* vitreous As₂Se₃, reaction As-Se + H2O → As-OH + H-Se of one molecule with one As-Se bond, at one 2.4 Å bond picked for a low transition state and for a low product, with the attacked As bonded to 3 Se, and the leaving Se to 2 As at an angle of 86° to the bond, before the molecule comes: r2SCAN+rVV10 (remark: a learned potential made the glass) Bader effective charge of the As being attacked 0.50 e, q_Bader(leaving Se) -0.36 e